Calculated properties

- Zn2PN3 (Cmc21): r²SCAN atomic volume 10.5 Å³/atom